Relaxed structures from a DFT study of Ti on Hf's site next to a vacancy of O in HfO2 (P21/c)

They can include metastable forms and reference structures, such as a clean host or a free molecule. Learned potentials proposed many of the starting structures, and made any amorphous part.

A periodic cell (Hf47O95Ti, charge +2), relaxed in HSE06:
143
Lattice="-4.2463 10.3485 -5.2284 4.2463 10.3485 5.2284 11.134 -5.1742 -5.2284" pbc="T T T"
Hf 7.767 7.523 -8.938
O 6.155 6.479 -7.939
O 6.681 9.096 -7.732
O 6.715 4.069 -7.634
O 3.382 6.902 -7.052
O 8.464 6.671 -7.046
O 8.522 1.83 -6.947
Hf -0.017 7.971 -6.757
Hf 5.067 8.032 -6.78
Hf 5.13 2.828 -6.735
Ti 7.095 5.568 -6.389
Hf 7.344 0.232 -6.294
Hf 2.215 5.391 -6.327
Hf 2.209 10.58 -6.322
Hf 7.334 10.552 -6.311
O 9.077 -0.837 -6.053
O 3.922 4.29 -6.021
O -1.244 9.4 -5.956
O 9.023 9.418 -6.001
O 3.921 9.506 -6.028
O 5.772 6.512 -5.417
O 10.893 -3.858 -5.333
O 10.96 1.298 -5.342
O 5.773 1.353 -5.335
O 0.652 6.5 -5.341
O 10.846 6.499 -5.321
O 0.637 11.672 -5.334
O 5.78 11.685 -5.346
O 10.892 11.672 -5.342
O 10.999 3.88 -5.24
O 6.267 3.892 -5.132
O 1.118 9.022 -5.125
O 6.233 9.009 -5.118
O 8.067 5.93 -4.661
O 2.988 6.063 -4.458
O -2.146 11.262 -4.465
O 8.091 0.881 -4.422
O 2.964 11.243 -4.434
O 8.098 11.227 -4.438
Hf 9.802 -0.215 -4.151
Hf 4.666 4.929 -4.137
Hf -0.449 10.142 -4.14
Hf 4.684 10.148 -4.14
Hf 9.809 10.144 -4.138
Hf 9.795 15.319 -4.132
Hf 9.799 5.063 -4.019
Hf 6.907 2.395 -3.713
Hf 12.016 2.351 -3.687
Hf 6.925 7.526 -3.735
Hf 1.826 7.556 -3.735
Hf 12.044 7.569 -3.692
Hf 1.778 12.72 -3.694
Hf 6.921 12.726 -3.693
Hf 12.041 12.764 -3.67
O 8.625 3.499 -3.466
O 8.602 -1.693 -3.429
O 3.472 3.476 -3.394
O 3.508 8.647 -3.415
O 8.631 8.604 -3.434
O -1.675 13.788 -3.355
O 3.47 13.836 -3.39
O 8.66 13.804 -3.4
O -1.691 8.778 -3.225
O 5.353 6.428 -2.769
O 5.331 1.26 -2.729
O 10.449 1.263 -2.738
O 0.214 6.427 -2.74
O 10.469 6.449 -2.697
O 0.188 11.595 -2.709
O 5.338 11.605 -2.727
O 10.508 11.652 -2.722
O 5.321 16.778 -2.734
O 5.794 -1.253 -2.503
O 0.682 3.921 -2.508
O 5.799 3.906 -2.498
O 10.943 3.934 -2.507
O 0.726 9.066 -2.521
O 5.832 9.067 -2.51
O 10.917 9.115 -2.492
O 0.645 14.25 -2.47
O 5.809 14.261 -2.505
O 7.708 6.796 -1.921
O 2.534 1.664 -1.845
O 7.648 1.73 -1.832
O 12.766 1.687 -1.845
O 2.534 6.847 -1.842
O 12.773 6.899 -1.807
O 2.512 12.041 -1.811
O 7.669 12.05 -1.822
O 2.527 17.202 -1.838
Hf -0.765 7.811 -1.624
Hf -0.885 2.802 -1.527
Hf 4.24 2.776 -1.527
Hf 9.362 2.797 -1.532
Hf 4.238 7.969 -1.53
Hf 9.355 7.991 -1.519
Hf -0.918 13.13 -1.506
Hf 4.234 13.151 -1.528
Hf 1.334 0.207 -1.083
Hf 1.39 5.341 -1.072
Hf 6.464 5.38 -1.098
Hf 11.606 5.392 -1.057
Hf 1.319 10.57 -1.1
Hf 6.46 10.566 -1.094
Hf 1.324 15.746 -1.081
O 8.18 4.283 -0.799
O 13.305 4.287 -0.779
O 2.988 9.422 -0.779
O 8.152 9.439 -0.787
O 3.026 14.633 -0.774
O 3.047 4.238 -0.75
O 4.888 6.487 -0.13
O 10.021 6.521 -0.111
O 4.869 11.666 -0.117
O 0.24 3.816 0.112
O 5.374 3.838 0.129
O 10.501 3.848 0.115
O 5.337 9.015 0.109
O 10.492 9.044 0.111
O 0.231 14.189 0.119
O 5.361 14.184 0.103
O 0.233 19.36 0.154
O 2.097 6.043 0.809
O 7.229 6.09 0.752
O 12.332 6.056 0.809
O 2.025 11.199 0.796
O 7.208 11.24 0.772
O 2.1 16.469 0.827
Hf 3.797 4.934 1.115
Hf 8.919 4.959 1.081
Hf 3.774 10.126 1.086
Hf 8.912 10.141 1.092
Hf 3.8 15.291 1.062
Hf 6.019 7.541 1.522
Hf 11.125 7.556 1.523
Hf 6.014 12.705 1.522
O 2.557 8.651 1.821
O 7.707 8.673 1.845
O 2.61 13.816 1.813
O 4.45 6.424 2.498
O 4.436 11.605 2.499
O 4.892 9.083 2.735
Hf 3.345 7.969 3.705

A periodic cell (Hf47O95Ti, charge +1, net moment 1 μB), relaxed in HSE06:
143
Lattice="-4.2463 10.3485 -5.2284 4.2463 10.3485 5.2284 11.134 -5.1742 -5.2284" pbc="T T T"
Hf 7.777 7.514 -8.922
O 6.161 6.474 -7.985
O 6.678 3.985 -7.693
O 6.685 9.096 -7.727
O 8.51 6.767 -7.043
O 3.386 6.895 -7.045
O 8.518 1.819 -6.95
Hf -0.014 7.969 -6.757
Hf 5.105 7.985 -6.761
Hf 5.131 2.826 -6.743
Ti 7.162 5.524 -6.379
Hf 7.343 0.223 -6.296
Hf 2.218 5.388 -6.323
Hf 2.224 10.571 -6.322
Hf 7.334 10.554 -6.313
O 9.077 -0.848 -6.048
O 3.92 4.289 -6.024
O -1.234 9.407 -5.966
O 3.933 9.484 -6.028
O 9.041 9.45 -6.01
O 10.903 -3.861 -5.351
O 5.775 11.685 -5.351
O 5.771 1.335 -5.341
O 10.953 1.298 -5.343
O 0.647 6.5 -5.34
O 5.743 6.52 -5.34
O 10.862 6.502 -5.323
O 0.645 11.67 -5.34
O 10.889 11.683 -5.337
O 11.019 3.875 -5.243
O 6.249 3.855 -5.127
O 1.122 9.018 -5.125
O 6.252 9.018 -5.115
O 8.102 5.991 -4.563
O -2.142 11.253 -4.465
O 8.089 0.87 -4.421
O 2.972 6.048 -4.445
O 2.965 11.234 -4.433
O 8.095 11.232 -4.44
Hf 9.8 -0.229 -4.142
Hf 4.691 4.949 -4.149
Hf -0.446 10.14 -4.142
Hf 4.688 10.139 -4.144
Hf 9.804 10.14 -4.135
Hf 9.804 15.314 -4.126
Hf 9.793 5.068 -4.029
Hf 6.905 2.39 -3.722
Hf 12.011 2.356 -3.693
Hf 6.918 7.515 -3.733
Hf 1.824 7.551 -3.731
Hf 12.041 7.569 -3.692
Hf 1.777 12.72 -3.698
Hf 6.914 12.725 -3.697
Hf 12.016 12.772 -3.665
O 8.631 3.486 -3.474
O 8.606 -1.702 -3.42
O 3.483 3.474 -3.399
O 3.507 8.639 -3.416
O 8.627 8.62 -3.422
O -1.66 13.805 -3.375
O 3.476 13.828 -3.399
O 8.628 13.812 -3.407
O -1.693 8.771 -3.237
O 5.335 1.259 -2.732
O 10.449 1.261 -2.741
O 0.208 6.429 -2.736
O 5.343 6.426 -2.73
O 10.469 6.448 -2.694
O 0.197 11.594 -2.717
O 5.33 11.606 -2.731
O 10.497 11.624 -2.721
O 5.322 16.777 -2.731
O 5.796 -1.254 -2.502
O 0.684 3.924 -2.506
O 5.81 3.91 -2.5
O 10.944 3.933 -2.507
O 0.721 9.068 -2.523
O 5.817 9.078 -2.504
O 10.926 9.102 -2.488
O 0.661 14.258 -2.479
O 5.803 14.263 -2.504
O 7.689 6.824 -1.882
O 2.537 1.674 -1.842
O 7.651 1.727 -1.83
O 12.761 1.698 -1.846
O 2.524 6.857 -1.833
O 12.778 6.894 -1.81
O 2.513 12.044 -1.813
O 7.661 12.045 -1.826
O 2.524 17.207 -1.831
Hf -0.776 7.817 -1.621
Hf -0.879 2.798 -1.525
Hf 4.246 2.783 -1.535
Hf 9.362 2.799 -1.537
Hf 4.239 7.968 -1.526
Hf 9.352 7.99 -1.517
Hf -0.931 13.133 -1.515
Hf 4.234 13.15 -1.531
Hf 1.336 0.209 -1.088
Hf 1.386 5.343 -1.067
Hf 6.461 5.384 -1.092
Hf 11.606 5.392 -1.057
Hf 1.318 10.572 -1.101
Hf 6.459 10.567 -1.097
Hf 1.319 15.747 -1.074
O 3.056 4.252 -0.761
O 8.182 4.291 -0.806
O 13.304 4.287 -0.786
O 2.992 9.43 -0.783
O 8.155 9.446 -0.784
O 3.028 14.637 -0.779
O 4.887 6.494 -0.114
O 10.018 6.517 -0.109
O 4.873 11.668 -0.122
O 0.241 3.817 0.116
O 5.376 3.838 0.123
O 10.495 3.847 0.111
O 5.34 9.014 0.111
O 10.493 9.036 0.114
O 0.235 14.196 0.127
O 5.358 14.183 0.103
O 0.24 19.363 0.132
O 2.096 6.048 0.81
O 7.222 6.078 0.769
O 12.329 6.052 0.807
O 2.034 11.202 0.794
O 7.207 11.236 0.777
O 2.095 16.461 0.831
Hf 3.802 4.94 1.114
Hf 8.921 4.96 1.081
Hf 3.778 10.129 1.083
Hf 8.916 10.14 1.091
Hf 3.792 15.294 1.063
Hf 6.018 7.542 1.527
Hf 11.138 7.552 1.53
Hf 6.025 12.714 1.521
O 2.559 8.652 1.813
O 7.711 8.667 1.841
O 2.614 13.812 1.812
O 4.447 6.428 2.505
O 4.445 11.607 2.491
O 4.894 9.086 2.727
Hf 3.343 7.973 3.702

A periodic cell (Hf47O95Ti, net moment 2 μB), relaxed in HSE06:
143
Lattice="-4.2463 10.3485 -5.2284 4.2463 10.3485 5.2284 11.134 -5.1742 -5.2284" pbc="T T T"
Hf 7.78 7.514 -8.906
O 6.18 6.456 -7.966
O 6.693 3.941 -7.725
O 6.688 9.096 -7.724
O 8.541 6.825 -7.073
O 8.516 1.781 -6.976
O 3.389 6.889 -7.038
Hf -0.014 7.971 -6.756
Hf 5.141 2.837 -6.746
Hf 5.136 7.946 -6.749
Hf 7.34 0.217 -6.304
Hf 2.215 5.389 -6.313
Ti 7.299 5.427 -6.29
Hf 2.232 10.563 -6.319
Hf 7.337 10.558 -6.315
O 9.065 -0.865 -6.038
O 3.914 4.292 -6.021
O -1.218 9.433 -5.993
O 3.939 9.468 -6.027
O 9.053 9.47 -6.021
O 10.899 -3.858 -5.347
O 5.77 1.326 -5.346
O 10.922 1.306 -5.34
O 0.637 6.504 -5.335
O 5.735 6.518 -5.304
O 10.874 6.494 -5.34
O 0.65 11.675 -5.347
O 5.773 11.683 -5.349
O 10.888 11.686 -5.338
O 6.23 3.831 -5.108
O 1.12 9.017 -5.115
O 6.259 9.021 -5.115
O 8.068 5.989 -4.491
O -2.146 11.244 -4.464
O 8.081 0.859 -4.419
O 2.954 6.046 -4.43
O 2.967 11.23 -4.433
O 8.091 11.229 -4.433
Hf 4.695 4.961 -4.156
Hf 9.799 -0.234 -4.135
Hf 9.788 5.018 -4.088
Hf -0.45 10.141 -4.143
Hf 4.684 10.132 -4.148
Hf 9.801 10.134 -4.138
Hf 9.816 15.317 -4.111
Hf 6.901 2.378 -3.721
Hf 12.012 2.367 -3.699
Hf 1.799 7.548 -3.712
Hf 6.9 7.519 -3.728
Hf 12.03 7.558 -3.697
Hf 1.777 12.723 -3.703
Hf 6.915 12.724 -3.693
Hf 12.01 12.761 -3.672
O 8.637 3.459 -3.465
O 8.614 -1.715 -3.413
O 3.485 3.471 -3.404
O 3.495 8.64 -3.411
O 8.625 8.617 -3.428
O -1.648 13.818 -3.401
O 3.483 13.824 -3.405
O 8.617 13.823 -3.402
O -1.669 8.718 -3.305
O 5.334 1.256 -2.734
O 10.452 1.257 -2.736
O 0.184 6.448 -2.718
O 5.33 6.427 -2.713
O 10.456 6.436 -2.72
O 0.211 11.602 -2.731
O 5.333 11.606 -2.731
O 10.48 11.609 -2.724
O 5.323 16.778 -2.729
O 5.799 -1.256 -2.499
O 0.677 3.929 -2.503
O 5.812 3.914 -2.498
O 10.939 3.926 -2.501
O 0.699 9.085 -2.504
O 5.809 9.084 -2.504
O 10.927 9.093 -2.491
O 0.673 14.265 -2.492
O 5.802 14.267 -2.5
O 7.664 6.851 -1.853
O 2.53 1.69 -1.835
O 7.65 1.721 -1.823
O 12.762 1.709 -1.832
O 2.514 6.872 -1.821
O 12.772 6.888 -1.813
O 2.52 12.05 -1.817
O 7.66 12.054 -1.82
O 2.52 17.216 -1.824
Hf -0.827 7.89 -1.568
Hf -0.885 2.799 -1.522
Hf 4.242 2.794 -1.536
Hf 9.364 2.799 -1.535
Hf 4.237 7.972 -1.526
Hf 9.352 7.978 -1.526
Hf -0.935 13.132 -1.534
Hf 4.235 13.154 -1.528
Hf 1.334 0.214 -1.089
Hf 1.359 5.361 -1.069
Hf 6.459 5.387 -1.089
Hf 11.602 5.387 -1.066
Hf 1.326 10.575 -1.098
Hf 6.465 10.57 -1.097
Hf 1.318 15.742 -1.075
O 3.054 4.277 -0.779
O 8.182 4.294 -0.808
O 13.304 4.292 -0.784
O 3.015 9.448 -0.787
O 8.165 9.455 -0.794
O 3.033 14.64 -0.783
O 4.888 6.502 -0.109
O 10.017 6.509 -0.114
O 4.881 11.674 -0.121
O 0.237 3.826 0.116
O 5.371 3.842 0.118
O 10.493 3.844 0.115
O 0.049 9.016 0.053
O 5.35 9.016 0.112
O 10.491 9.023 0.116
O 0.236 14.192 0.126
O 5.354 14.188 0.111
O 0.244 19.367 0.119
O 12.328 6.048 0.808
O 2.087 6.055 0.806
O 7.215 6.066 0.782
O 2.054 11.216 0.793
O 7.206 11.23 0.784
O 2.082 16.435 0.821
Hf 3.799 4.95 1.103
Hf 8.923 4.961 1.082
Hf 3.785 10.132 1.083
Hf 8.92 10.136 1.087
Hf 3.783 15.305 1.077
Hf 6.018 7.544 1.529
Hf 11.149 7.548 1.534
Hf 6.028 12.72 1.522
O 2.576 8.652 1.815
O 7.721 8.654 1.83
O 2.608 13.812 1.817
O 4.445 6.432 2.506
O 4.447 11.61 2.493
O 4.906 9.09 2.724
Hf 3.343 7.979 3.704

A periodic cell (Hf47O95Ti, charge +2), relaxed in DD-r2SCAN (22% exact exchange):
143
Lattice="-4.2408 10.328 -5.2028 4.2408 10.328 5.2028 11.0645 -5.164 -5.2028" pbc="T T T"
Hf 7.701 7.512 -8.893
O 6.097 6.463 -7.892
O 6.634 9.08 -7.697
O 6.664 4.061 -7.609
O 8.4 6.664 -7.001
O 3.33 6.914 -6.997
O 8.443 1.854 -6.89
Hf 5.086 2.821 -6.704
Hf -0.035 7.955 -6.724
Hf 5.025 8.015 -6.744
Hf 7.29 0.232 -6.263
Hf 2.183 5.38 -6.296
Ti 7.037 5.549 -6.349
Hf 7.279 10.531 -6.28
Hf 2.179 10.56 -6.293
O 9.031 -0.809 -6.042
O 3.902 4.307 -6.011
O 8.973 9.417 -5.987
O 3.901 9.513 -6.018
O -1.242 9.402 -5.944
O 5.72 6.502 -5.381
O 10.817 -3.845 -5.3
O 10.882 1.302 -5.311
O 5.724 1.359 -5.304
O 0.626 6.493 -5.309
O 10.771 6.491 -5.29
O 0.613 11.655 -5.305
O 5.73 11.667 -5.315
O 10.816 11.654 -5.31
O 10.946 3.878 -5.213
O 6.234 3.892 -5.117
O 1.105 9.007 -5.104
O 6.193 8.991 -5.097
O 8.007 5.914 -4.623
O 8.025 0.861 -4.381
O 2.944 6.032 -4.417
O -2.158 11.229 -4.433
O 2.923 11.205 -4.395
O 8.031 11.187 -4.398
Hf 9.745 -0.209 -4.129
Hf 4.634 4.928 -4.117
Hf -0.456 10.129 -4.12
Hf 4.65 10.135 -4.119
Hf 9.75 10.129 -4.116
Hf 9.736 15.294 -4.111
Hf 9.741 5.059 -3.997
Hf 6.864 2.397 -3.697
Hf 11.944 2.355 -3.671
Hf 1.803 7.547 -3.717
Hf 6.879 7.52 -3.715
Hf 11.972 7.561 -3.673
Hf 1.756 12.701 -3.676
Hf 6.874 12.707 -3.676
Hf 11.965 12.747 -3.65
O 8.586 3.478 -3.465
O 8.567 -1.709 -3.43
O 3.461 3.453 -3.397
O 3.495 8.613 -3.417
O 8.594 8.572 -3.432
O -1.666 13.75 -3.352
O 3.456 13.794 -3.389
O 8.622 13.758 -3.404
O -1.685 8.752 -3.223
O 5.293 1.26 -2.713
O 10.384 1.26 -2.72
O 0.198 6.416 -2.72
O 5.312 6.417 -2.749
O 10.406 6.437 -2.676
O 0.174 11.572 -2.692
O 5.297 11.583 -2.709
O 10.442 11.627 -2.703
O 5.281 16.745 -2.715
O 5.766 -1.245 -2.496
O 0.678 3.918 -2.5
O 5.77 3.904 -2.493
O 10.889 3.93 -2.498
O 0.718 9.053 -2.51
O 5.803 9.055 -2.502
O 10.865 9.101 -2.484
O 0.64 14.226 -2.463
O 5.779 14.238 -2.497
O 7.652 6.804 -1.894
O 2.505 1.683 -1.822
O 7.592 1.749 -1.808
O 12.685 1.706 -1.818
O 2.502 6.856 -1.816
O 12.691 6.91 -1.778
O 2.481 12.039 -1.784
O 7.612 12.049 -1.795
O 2.496 17.188 -1.813
Hf -0.771 7.8 -1.61
Hf -0.884 2.797 -1.518
Hf 4.216 2.772 -1.521
Hf 9.314 2.792 -1.522
Hf 4.215 7.952 -1.522
Hf 9.308 7.975 -1.51
Hf -0.918 13.103 -1.5
Hf 4.209 13.125 -1.52
Hf 1.322 0.207 -1.079
Hf 1.376 5.332 -1.068
Hf 6.427 5.369 -1.091
Hf 11.545 5.382 -1.052
Hf 1.307 10.548 -1.093
Hf 6.423 10.545 -1.088
Hf 1.312 15.715 -1.075
O 3.043 4.253 -0.764
O 8.151 4.297 -0.812
O 13.252 4.302 -0.793
O 2.986 9.426 -0.792
O 8.125 9.444 -0.801
O 3.022 14.626 -0.784
O 4.857 6.48 -0.123
O 9.965 6.513 -0.105
O 4.838 11.649 -0.111
O 0.245 3.81 0.108
O 5.354 3.833 0.123
O 10.456 3.841 0.11
O 5.32 8.999 0.104
O 10.448 9.029 0.107
O 0.237 14.162 0.115
O 5.342 14.158 0.098
O 0.239 19.323 0.146
O 2.074 6.018 0.822
O 12.258 6.025 0.826
O 7.182 6.063 0.765
O 2.003 11.159 0.812
O 7.162 11.202 0.784
O 2.08 16.424 0.842
Hf 3.782 4.931 1.109
Hf 8.88 4.956 1.077
Hf 3.761 10.113 1.082
Hf 8.874 10.129 1.087
Hf 3.785 15.268 1.059
Hf 5.992 7.534 1.515
Hf 11.075 7.548 1.516
Hf 5.988 12.687 1.513
O 2.564 8.618 1.794
O 7.689 8.641 1.818
O 2.617 13.771 1.788
O 4.428 6.412 2.492
O 4.415 11.583 2.493
O 4.883 9.07 2.715
Hf 3.341 7.953 3.687

A periodic cell (Hf47O95Ti, charge +1, net moment 1 μB), relaxed in DD-r2SCAN (22% exact exchange):
143
Lattice="-4.2408 10.328 -5.2028 4.2408 10.328 5.2028 11.0645 -5.164 -5.2028" pbc="T T T"
Hf 7.71 7.504 -8.878
O 6.102 6.461 -7.94
O 6.627 3.977 -7.662
O 6.636 9.081 -7.693
O 8.439 6.766 -6.995
O 3.333 6.906 -6.991
O 8.44 1.84 -6.894
Hf 5.085 2.819 -6.711
Hf -0.032 7.952 -6.724
Hf 5.061 7.969 -6.726
Hf 7.288 0.222 -6.266
Hf 2.186 5.376 -6.292
Ti 7.105 5.5 -6.343
Hf 2.194 10.55 -6.292
Hf 7.279 10.533 -6.283
O 9.03 -0.82 -6.038
O 3.898 4.306 -6.014
O -1.233 9.409 -5.954
O 3.911 9.489 -6.017
O 8.992 9.452 -5.997
O 10.827 -3.849 -5.32
O 5.72 1.338 -5.31
O 10.875 1.301 -5.311
O 0.621 6.492 -5.308
O 5.695 6.513 -5.308
O 10.785 6.493 -5.292
O 0.62 11.653 -5.31
O 5.724 11.666 -5.319
O 10.814 11.664 -5.305
O 10.963 3.871 -5.217
O 6.212 3.851 -5.109
O 1.108 9.001 -5.104
O 6.212 9.001 -5.094
O 8.039 5.969 -4.522
O 8.022 0.851 -4.381
O 2.929 6.017 -4.405
O -2.156 11.219 -4.432
O 2.924 11.195 -4.395
O 8.028 11.191 -4.4
Hf 9.742 -0.222 -4.121
Hf 4.658 4.947 -4.129
Hf -0.454 10.126 -4.123
Hf 4.653 10.125 -4.123
Hf 9.744 10.125 -4.114
Hf 9.744 15.29 -4.106
Hf 9.735 5.062 -4.006
Hf 6.86 2.391 -3.705
Hf 11.939 2.359 -3.677
Hf 1.801 7.541 -3.713
Hf 6.872 7.507 -3.714
Hf 11.969 7.559 -3.674
Hf 1.755 12.701 -3.679
Hf 6.867 12.705 -3.679
Hf 11.942 12.752 -3.647
O 8.592 3.463 -3.473
O 8.569 -1.717 -3.422
O 3.47 3.45 -3.402
O 3.493 8.605 -3.417
O 8.589 8.587 -3.422
O -1.65 13.764 -3.374
O 3.461 13.785 -3.399
O 8.59 13.765 -3.41
O -1.687 8.743 -3.234
O 5.296 1.257 -2.715
O 10.383 1.259 -2.722
O 0.192 6.416 -2.717
O 5.301 6.414 -2.711
O 10.405 6.436 -2.673
O 0.181 11.572 -2.699
O 5.289 11.584 -2.712
O 10.431 11.6 -2.703
O 5.282 16.744 -2.712
O 5.767 -1.247 -2.494
O 0.679 3.92 -2.499
O 5.781 3.908 -2.494
O 10.889 3.929 -2.498
O 0.713 9.054 -2.513
O 5.788 9.065 -2.496
O 10.873 9.088 -2.48
O 0.657 14.234 -2.472
O 5.773 14.239 -2.497
O 7.631 6.834 -1.854
O 2.506 1.692 -1.818
O 7.594 1.746 -1.804
O 12.679 1.717 -1.819
O 2.492 6.866 -1.807
O 12.696 6.905 -1.781
O 2.481 12.042 -1.786
O 7.602 12.045 -1.799
O 2.493 17.194 -1.806
Hf -0.782 7.804 -1.608
Hf -0.879 2.793 -1.516
Hf 4.222 2.778 -1.528
Hf 9.313 2.793 -1.528
Hf 4.215 7.952 -1.519
Hf 9.304 7.974 -1.508
Hf -0.931 13.106 -1.508
Hf 4.209 13.124 -1.523
Hf 1.324 0.209 -1.084
Hf 1.372 5.333 -1.063
Hf 6.424 5.373 -1.086
Hf 11.544 5.381 -1.052
Hf 1.305 10.55 -1.094
Hf 6.421 10.545 -1.091
Hf 1.308 15.715 -1.069
O 3.052 4.267 -0.775
O 8.154 4.305 -0.82
O 13.25 4.303 -0.8
O 2.99 9.434 -0.796
O 8.127 9.451 -0.799
O 3.023 14.629 -0.79
O 4.856 6.486 -0.108
O 9.962 6.51 -0.102
O 4.841 11.65 -0.116
O 0.246 3.811 0.11
O 5.355 3.831 0.118
O 10.45 3.84 0.106
O 5.321 8.998 0.106
O 10.448 9.019 0.109
O 0.24 14.168 0.122
O 5.338 14.156 0.098
O 0.245 19.326 0.126
O 2.073 6.021 0.822
O 7.174 6.049 0.782
O 12.255 6.021 0.823
O 2.009 11.161 0.81
O 7.16 11.197 0.79
O 2.075 16.415 0.845
Hf 3.787 4.936 1.108
Hf 8.882 4.957 1.076
Hf 3.764 10.115 1.079
Hf 8.878 10.127 1.086
Hf 3.778 15.27 1.059
Hf 5.991 7.533 1.52
Hf 11.086 7.544 1.523
Hf 5.998 12.695 1.512
O 2.567 8.618 1.787
O 7.693 8.633 1.814
O 2.62 13.766 1.786
O 4.425 6.416 2.498
O 4.423 11.585 2.485
O 4.885 9.073 2.709
Hf 3.338 7.957 3.685

A periodic cell (Hf47O95Ti, net moment 2 μB), relaxed in DD-r2SCAN (22% exact exchange):
143
Lattice="-4.2408 10.328 -5.2028 4.2408 10.328 5.2028 11.0645 -5.164 -5.2028" pbc="T T T"
Hf 7.714 7.503 -8.862
O 6.122 6.441 -7.921
O 6.642 3.936 -7.692
O 6.639 9.08 -7.691
O 8.468 6.83 -7.023
O 3.337 6.898 -6.986
O 8.439 1.798 -6.924
Hf 5.096 2.828 -6.713
Hf 5.092 7.928 -6.716
Hf -0.032 7.954 -6.723
Hf 7.284 0.214 -6.274
Hf 2.184 5.377 -6.283
Ti 7.246 5.405 -6.257
Hf 2.2 10.54 -6.289
Hf 7.282 10.535 -6.285
O 9.019 -0.84 -6.027
O 3.89 4.305 -6.01
O -1.215 9.435 -5.983
O 3.916 9.471 -6.016
O 9.006 9.472 -6.009
O 10.824 -3.846 -5.316
O 5.72 1.326 -5.315
O 10.845 1.309 -5.308
O 0.612 6.495 -5.304
O 5.688 6.508 -5.276
O 10.799 6.485 -5.309
O 0.625 11.655 -5.316
O 5.723 11.663 -5.317
O 10.813 11.665 -5.306
O 6.19 3.822 -5.087
O 1.106 8.999 -5.095
O 6.22 9.002 -5.095
O 8.006 5.962 -4.452
O 8.015 0.84 -4.38
O 2.912 6.016 -4.391
O -2.161 11.205 -4.428
O 2.925 11.19 -4.395
O 8.024 11.187 -4.393
Hf 9.74 -0.228 -4.115
Hf 4.661 4.956 -4.135
Hf 9.731 5.009 -4.066
Hf -0.457 10.125 -4.123
Hf 4.65 10.116 -4.128
Hf 9.742 10.118 -4.117
Hf 9.757 15.291 -4.091
Hf 6.855 2.378 -3.702
Hf 11.94 2.368 -3.682
Hf 1.776 7.537 -3.694
Hf 6.854 7.509 -3.71
Hf 11.959 7.547 -3.679
Hf 1.755 12.702 -3.685
Hf 6.868 12.703 -3.675
Hf 11.937 12.739 -3.656
O 8.597 3.435 -3.463
O 8.577 -1.731 -3.416
O 3.472 3.446 -3.405
O 3.481 8.605 -3.411
O 8.587 8.581 -3.429
O -1.636 13.773 -3.402
O 3.47 13.778 -3.406
O 8.58 13.775 -3.405
O -1.66 8.683 -3.307
O 5.294 1.253 -2.716
O 10.387 1.254 -2.718
O 0.168 6.434 -2.699
O 5.289 6.413 -2.696
O 10.392 6.422 -2.7
O 0.195 11.578 -2.713
O 5.291 11.582 -2.712
O 10.414 11.585 -2.705
O 5.283 16.743 -2.71
O 5.77 -1.25 -2.492
O 0.673 3.924 -2.496
O 5.782 3.909 -2.491
O 10.884 3.921 -2.493
O 0.69 9.071 -2.495
O 5.78 9.068 -2.497
O 10.873 9.078 -2.484
O 0.67 14.24 -2.485
O 5.772 14.241 -2.492
O 2.498 1.708 -1.809
O 7.593 1.737 -1.797
O 12.681 1.727 -1.805
O 2.483 6.88 -1.795
O 7.608 6.859 -1.826
O 12.69 6.897 -1.785
O 2.488 12.047 -1.79
O 7.602 12.051 -1.793
O 2.489 17.202 -1.799
Hf -0.833 7.877 -1.555
Hf -0.885 2.792 -1.514
Hf 4.217 2.787 -1.528
Hf 9.315 2.791 -1.526
Hf 4.213 7.954 -1.518
Hf 9.304 7.961 -1.518
Hf -0.932 13.105 -1.526
Hf 4.21 13.126 -1.52
Hf 1.322 0.212 -1.084
Hf 1.345 5.351 -1.065
Hf 6.422 5.374 -1.084
Hf 11.541 5.375 -1.062
Hf 6.428 10.546 -1.092
Hf 1.315 10.552 -1.091
Hf 1.308 15.708 -1.071
O 3.05 4.29 -0.794
O 8.153 4.306 -0.821
O 13.251 4.305 -0.799
O 3.013 9.451 -0.801
O 8.137 9.458 -0.808
O 3.03 14.632 -0.795
O 4.857 6.493 -0.104
O 9.961 6.5 -0.108
O 4.85 11.654 -0.115
O 0.243 3.819 0.111
O 5.35 3.834 0.112
O 10.448 3.835 0.109
O 0.061 9.001 0.051
O 5.332 8.998 0.106
O 10.447 9.004 0.11
O 0.242 14.163 0.12
O 5.335 14.16 0.105
O 0.249 19.328 0.113
O 2.064 6.026 0.818
O 7.168 6.036 0.795
O 12.255 6.016 0.822
O 2.031 11.174 0.808
O 7.159 11.189 0.798
O 2.061 16.386 0.835
Hf 3.784 4.945 1.097
Hf 8.884 4.955 1.077
Hf 3.772 10.117 1.079
Hf 8.882 10.121 1.082
Hf 3.77 15.279 1.074
Hf 5.991 7.533 1.521
Hf 11.097 7.537 1.526
Hf 6.001 12.7 1.514
O 2.584 8.616 1.788
O 7.703 8.618 1.802
O 2.614 13.765 1.791
O 4.423 6.419 2.498
O 4.425 11.586 2.487
O 4.897 9.076 2.706
Hf 3.339 7.961 3.686
